Relaxed structures from a DFT study of Cl on Se's site next to a vacancy of Se in WSe2 (P63/mmc); 2H polytype, at the measured lattice

They can include metastable forms, forms that only their symmetry keeps from distorting, and reference structures, such as a clean host or a free molecule. Many lattices were held, and may come from another functional. Learned potentials proposed many of the starting structures, and made any amorphous part.

A supercell with the defect (1 Cl, 46 Se and 24 W atoms, charge -1), relaxed in r2SCAN:
71
Lattice="-9.846 5.6846 0 -9.846 -5.6846 0 3.282 0 12.96" pbc="T T T"
Se -8.2 -4.735 1.573
Se -13.123 -1.898 1.581
Se -9.839 -1.898 1.579
Se -6.558 -1.898 1.584
Se -3.277 -1.898 1.586
Se -14.761 0.945 1.578
Se -11.483 0.942 1.581
Se -8.197 0.943 1.583
Se -4.918 0.944 1.585
Se -1.637 0.942 1.582
Se -9.843 3.785 1.578
Se -6.555 3.784 1.577
W -9.837 -3.793 3.246
W -6.558 -3.795 3.247
W -11.479 -0.952 3.25
W -14.762 -0.95 3.248
W -13.12 1.891 3.25
W -9.838 1.893 3.247
W -8.197 4.737 3.237
W -8.197 -0.951 3.251
W -1.632 -0.95 3.251
W -4.916 -0.95 3.253
W -6.557 1.894 3.251
W -3.275 1.892 3.25
Se -8.2 -4.747 4.913
Se -13.124 -1.897 4.917
Se -9.839 -1.9 4.917
Se -6.558 -1.903 4.919
Se -3.275 -1.899 4.918
Se -14.765 0.944 4.918
Se -11.478 0.944 4.917
Se -8.2 0.947 4.92
Se -4.919 0.947 4.92
Se -1.633 0.945 4.915
Se -9.832 3.791 4.913
Se -6.564 3.793 4.916
Se -9.839 -3.867 8.033
Se -4.935 -0.952 8.037
Se -11.486 -0.938 8.039
Se -8.204 -0.935 8.046
Se -1.577 -0.92 8.029
Se -6.659 -3.92 8.102
Se -14.86 -0.973 8.07
Se -13.136 1.889 8.05
Se -3.289 1.896 8.051
Se -9.792 2.048 8.106
Se -6.586 2.006 8.086
W -8.365 -4.941 9.73
W -13.134 -1.899 9.715
W -9.846 -1.91 9.7
W -6.58 -1.914 9.704
W -3.277 -1.885 9.703
W -14.765 0.901 9.724
W -4.926 0.949 9.716
W -1.653 0.945 9.725
W -11.484 0.967 9.708
W -8.174 0.971 9.72
W -9.783 4.031 9.744
W -6.603 3.842 9.816
Se -6.631 -3.844 11.334
Se -9.836 1.975 11.337
Se -9.84 -3.793 11.39
Se -14.742 -0.954 11.414
Se -4.934 -0.965 11.366
Se -11.47 -0.938 11.362
Se -8.204 -0.948 11.361
Se -1.649 -0.95 11.401
Se -13.127 1.9 11.365
Se -6.551 1.892 11.402
Se -3.286 1.895 11.387
Cl -8.173 4.711 11.45

A supercell with the defect (1 Cl, 46 Se and 24 W atoms, charge -1), relaxed in HSE06:
71
Lattice="-9.846 5.6846 0 -9.846 -5.6846 0 3.282 0 12.96" pbc="T T T"
Se -8.198 -4.737 1.589
Se -13.121 -1.9 1.595
Se -9.838 -1.899 1.594
Se -6.557 -1.899 1.597
Se -3.275 -1.899 1.6
Se -14.759 0.943 1.593
Se -11.48 0.942 1.595
Se -8.197 0.942 1.596
Se -4.916 0.943 1.599
Se -1.635 0.943 1.597
Se -9.841 3.785 1.594
Se -6.553 3.783 1.591
W -9.836 -3.794 3.248
W -6.556 -3.796 3.248
W -14.761 -0.951 3.249
W -9.837 1.892 3.249
W -8.195 4.735 3.24
W -11.478 -0.952 3.25
W -8.196 -0.951 3.252
W -4.915 -0.951 3.254
W -1.631 -0.951 3.253
W -13.118 1.89 3.251
W -6.556 1.893 3.251
W -3.273 1.891 3.252
Se -8.197 -4.748 4.901
Se -13.122 -1.898 4.906
Se -9.838 -1.9 4.905
Se -6.557 -1.904 4.907
Se -3.274 -1.9 4.907
Se -14.763 0.943 4.905
Se -11.476 0.944 4.906
Se -8.198 0.946 4.907
Se -4.918 0.946 4.907
Se -1.631 0.945 4.905
Se -9.831 3.79 4.902
Se -6.56 3.791 4.904
Se -9.848 -3.864 8.043
Se -1.582 -0.914 8.04
Se -6.66 -3.921 8.116
Se -14.855 -0.973 8.081
Se -4.936 -0.952 8.05
Se -11.487 -0.937 8.055
Se -8.205 -0.934 8.057
Se -13.138 1.888 8.062
Se -3.29 1.896 8.064
Se -9.796 2.049 8.12
Se -6.583 2.005 8.098
W -8.374 -4.936 9.728
W -13.135 -1.899 9.716
W -9.845 -1.909 9.7
W -6.584 -1.914 9.701
W -3.277 -1.886 9.701
W -14.763 0.901 9.724
W -1.656 0.947 9.728
W -11.485 0.971 9.709
W -8.175 0.972 9.718
W -4.926 0.95 9.716
W -9.792 4.033 9.745
W -6.595 3.843 9.817
Se -6.636 -3.848 11.318
Se -4.936 -0.967 11.35
Se -11.471 -0.937 11.349
Se -8.204 -0.947 11.347
Se -9.836 1.98 11.324
Se -9.842 -3.791 11.379
Se -14.739 -0.952 11.403
Se -1.655 -0.948 11.389
Se -13.128 1.901 11.353
Se -6.551 1.89 11.388
Se -3.29 1.897 11.375
Cl -8.174 4.711 11.416

A supercell with the defect (1 Cl, 46 Se and 24 W atoms, charge -1), relaxed in PBEsol:
71
Lattice="-9.846 5.6846 0 -9.846 -5.6846 0 3.282 0 12.96" pbc="T T T"
Se -8.198 -4.735 1.57
Se -13.12 -1.899 1.577
Se -9.837 -1.897 1.576
Se -6.556 -1.897 1.58
Se -3.275 -1.897 1.584
Se -14.758 0.946 1.575
Se -11.481 0.943 1.579
Se -8.195 0.943 1.578
Se -4.915 0.945 1.581
Se -1.635 0.944 1.58
Se -9.841 3.786 1.575
Se -6.552 3.784 1.573
W -9.835 -3.792 3.247
W -6.555 -3.794 3.246
W -11.477 -0.952 3.25
W -14.759 -0.95 3.248
W -9.835 1.893 3.246
W -8.194 4.737 3.237
W -8.195 -0.95 3.251
W -4.913 -0.949 3.253
W -1.63 -0.949 3.252
W -13.118 1.891 3.251
W -6.553 1.894 3.25
W -3.272 1.893 3.251
Se -8.197 -4.745 4.915
Se -13.122 -1.896 4.922
Se -9.837 -1.899 4.922
Se -6.556 -1.902 4.921
Se -3.274 -1.899 4.923
Se -14.764 0.944 4.921
Se -11.476 0.944 4.92
Se -8.197 0.948 4.923
Se -4.917 0.948 4.924
Se -1.63 0.946 4.921
Se -9.831 3.789 4.915
Se -6.559 3.791 4.917
Se -9.848 -3.859 8.028
Se -4.936 -0.953 8.033
Se -11.489 -0.94 8.037
Se -8.205 -0.936 8.046
Se -1.584 -0.917 8.024
Se -3.291 1.895 8.047
Se -6.66 -3.918 8.104
Se -14.856 -0.975 8.069
Se -13.136 1.889 8.05
Se -9.795 2.044 8.108
Se -6.583 1.998 8.08
W -8.374 -4.928 9.731
W -13.135 -1.9 9.716
W -9.851 -1.911 9.702
W -6.579 -1.915 9.705
W -3.279 -1.881 9.703
W -14.765 0.901 9.725
W -4.928 0.946 9.717
W -1.655 0.946 9.725
W -11.484 0.963 9.711
W -8.172 0.969 9.722
W -9.791 4.029 9.743
W -6.593 3.827 9.817
Se -6.637 -3.847 11.336
Se -9.838 1.981 11.339
Se -9.847 -3.789 11.398
Se -14.74 -0.956 11.42
Se -4.935 -0.965 11.371
Se -11.474 -0.94 11.369
Se -8.205 -0.949 11.366
Se -1.653 -0.946 11.406
Se -13.127 1.901 11.369
Se -6.547 1.886 11.41
Se -3.288 1.895 11.392
Cl -8.167 4.709 11.401

A supercell with the defect (1 Cl, 46 Se and 24 W atoms, charge -1), relaxed in RPBE:
71
Lattice="-9.846 5.6846 0 -9.846 -5.6846 0 3.282 0 12.96" pbc="T T T"
Se -8.202 -4.732 1.552
Se -13.125 -1.894 1.559
Se -9.841 -1.894 1.558
Se -6.56 -1.894 1.561
Se -3.278 -1.893 1.565
Se -14.762 0.949 1.557
Se -11.483 0.948 1.56
Se -8.198 0.948 1.561
Se -4.919 0.949 1.564
Se -1.638 0.948 1.562
Se -9.843 3.79 1.559
Se -6.556 3.789 1.557
W -9.837 -3.789 3.25
W -6.559 -3.792 3.25
W -8.197 4.741 3.242
W -14.763 -0.945 3.252
W -11.48 -0.947 3.252
W -8.198 -0.947 3.253
W -4.917 -0.945 3.255
W -1.632 -0.945 3.255
W -13.121 1.895 3.253
W -9.838 1.898 3.251
W -6.557 1.899 3.255
W -3.275 1.897 3.253
Se -8.2 -4.743 4.942
Se -13.125 -1.892 4.945
Se -9.84 -1.894 4.943
Se -6.56 -1.9 4.943
Se -3.276 -1.895 4.945
Se -14.766 0.949 4.944
Se -11.478 0.949 4.943
Se -8.201 0.951 4.946
Se -4.92 0.952 4.946
Se -1.633 0.95 4.943
Se -9.832 3.795 4.942
Se -6.564 3.797 4.945
Se -9.836 -3.872 8.006
Se -14.86 -0.977 8.043
Se -4.934 -0.957 8.007
Se -11.485 -0.944 8.009
Se -8.203 -0.94 8.02
Se -1.574 -0.925 8.004
Se -13.135 1.885 8.025
Se -3.288 1.891 8.021
Se -6.657 -3.926 8.077
Se -9.789 2.043 8.083
Se -6.585 2.002 8.058
W -8.362 -4.941 9.73
W -13.133 -1.903 9.709
W -9.848 -1.916 9.695
W -6.577 -1.918 9.699
W -3.277 -1.886 9.698
W -14.764 0.897 9.721
W -4.925 0.943 9.711
W -1.652 0.942 9.72
W -11.482 0.958 9.704
W -8.172 0.966 9.718
W -9.782 4.022 9.743
W -6.6 3.833 9.812
Se -9.842 -3.794 11.411
Se -6.629 -3.845 11.354
Se -14.738 -0.96 11.434
Se -8.203 -0.953 11.38
Se -4.932 -0.969 11.387
Se -1.651 -0.952 11.422
Se -11.471 -0.944 11.384
Se -13.125 1.896 11.384
Se -6.545 1.885 11.423
Se -3.284 1.891 11.407
Se -9.837 1.968 11.357
Cl -8.168 4.705 11.458
